First-principles data

Task: estimate the GGA-PBEsol result for the (010) facet of Cr2Nb2CN [No. 11] (4.6 Å slab) (remark: doubtful).
Answer: density of electronic states g(E) within roughly 0.2 eV on either side of the Fermi level 0.768 states/eV per atom, spin polarization near the Fermi level 29.54 % and maximum atom-resolved spin moment 1.928 Bohr magnetons

Task: estimate the GGA-PBEsol result for the (010) surface of CoPt2Ni2 [Imm2] (7.2 Å film).
Answer: density of electronic states g(E) within roughly 0.2 eV on either side of the Fermi level 1.341 states/eV per atom, spin polarization near the Fermi level -66.59 % and maximum atom-resolved spin moment 2.021 Bohr magnetons

Q: What does GGA-PBEsol give for the (001) facet of Zn (zinc) [No. 225] (9.6 Å slab) (remark: doubtful: the k-mesh, or the interpolation on it, may be too coarse)?
A: The density of electronic states g(E) within roughly 0.2 eV on either side of the Fermi level is 0.372 states/eV per atom.

Task: estimate the r2SCAN+D3(BJ) result for a sheet of 1T-VTe2 [P-3m1] (1 layer).
Answer: density of electronic states g(E) within roughly 0.2 eV on either side of the Fermi level 0.610 states/eV per atom, spin polarization near the Fermi level 75.30 % and maximum atom-resolved spin moment 1.614 Bohr magnetons